Computed values

Compound, Symmetry, System, Functional, Remark, Formation energy [eV]
Cd₄SSeTe₂, #25, "neutral vacancy on the sulfur sublattice (V_S), 32-atom cell, chemical potentials of the pure elements", r2SCAN+D3(BJ), doubtful: it includes the strain energy of another functional's geometry, 2.93
Cd₃SeTe₂, #8, "neutral vacancy on the selenium sublattice (V_Se) (site 2 of 2), 36-atom cell, chemical potentials of the pure elements", PBEsol, -, 2.71
Ba₅BiGe₂, #140, "neutral vacancy on the barium sublattice (V_Ba) (14-fold site), 32-atom cell, chemical potentials of the pure elements", PET-MAD-S 1.6 (machine-learned potential), -, 0.60
RhPdZnGa, P4mm, "neutral Pd-on-Zn antisite, 32-atom cell, from the pure elements", HSE06, doubtful: it includes the strain energy of another functional's geometry, 0.69
palladium lead selenide Pd₃Pb₂Se₂, #166, "neutral vacancy on the selenium sublattice (V_Se), 28-atom cell, chemical potentials of the pure elements", SevenNet-l3i5 (machine-learned potential), -, 1.85
Mg2FePd9, P4/mmm, "neutral Mg-on-Pd antisite (site 3 of 4), 48-atom cell, from the pure elements", MACE-MPA-0 (machine-learned potential), -, -1.02
barium magnesium palladium antimonide Ba₂MgPd₄Sb₃, #115, "neutral interstitial carbon (Cᵢ), 30-atom cell, chemical potentials of the pure elements", PBEsol, -, 2.94
scandium gold germanide Sc₄Au₃Ge, #166, "neutral vacancy on the gold sublattice (V_Au) (next to 3 Au, 3 Ge and 8 Sc), 32-atom cell, chemical potentials of the pure elements", BEEF-vdW, doubtful: it includes the strain energy of another functional's geometry, 1.61